First-principles data

Formula & Space group & Case & Functional & Remark & Result \\
\hline
NaZn$_{2}$AlSe$_{4}$ & Aem2, no. 39 & - & r²SCANh & doubtful: it includes the strain energy of another functional's geometry & energy per atom referenced to the I$\bar{4}$2m atomic arrangement 23.27 meV atom⁻¹ \\
Nb$_{8}$CuNi$_{3}$Al$_{12}$ & R$\bar{3}$m, no. 166 & - & vdW-DF-cx & - & D(E) averaged from about 0.4 eV below to about 0.4 eV above E$_{F}$ 0.577 states/eV per atom \\
Na$_{2}$SiN$_{2}$ & C2/m, no. 12 & lattice parameters set to Na$_{2}$CN$_{2}$ values & HSE06 & - & theoretical min. direct gap 2.260 eV \\
BiSbSe$_{2}$Te & P3m1, no. 156 & - & HSE06+D3(BJ) & - & E$_{form}$ -0.30 eV per atom \\
Cu4In3 & I4/mmm & - & PBEsol & - & theoretical band-gap energy 0.00 eV \\
Mg$_{3}$Cd$_{2}$Zn$_{3}$S$_{8}$ & Cm, no. 8 & under 12 GPa & LDA & - & effective mass of electrons 0.20 m_e \\
Co2AgCu2 & R-3m & - & PBEsol & - & D(E) averaged from about 0.2 eV below to about 0.2 eV above E$_{F}$ 0.926 states/eV per atom; degree of spin polarisation around E$_{F}$ -65.16 %; maximum local spin moment 1.626 μ_B \\
Mg$_{2}$LaTaO$_{6}$ & R$\bar{3}$, no. 148 & under 2.5 GPa & DD-RSH-CAM & - & theoretical min. direct gap 7.129 eV; median photon energy of the optical transitions 11.75 eV \\